First-principles data

With r2SCAN+rVV10, we obtain for a single Mo adatom on Ta(110) a d_min(adatom–Ta) at the saddle point of the lowest-energy hopping path of 2.42 angstrom, an elevation above the unadsorbed surface's outermost atom at the activated state of the easiest hop of 1.82 angstrom, a Bader charge at the saddle point for the most favorable hop of -0.41 e and an unsigned Hirshfeld spin moment of the adatom in the transition state for the easiest hop of 0.82 μ_B.